Simulation summary

[PET-MAD, on structures that it relaxed and DFT didn't] triclinic Ni3Pt2(01-1) slab (space group P-1) (remark: on (01−1), C next to Ni, O to Ni and Pt): CO dissociation final-state energy E_FS (adjacent fragments, ML potential energies and geometries) = -0.17 eV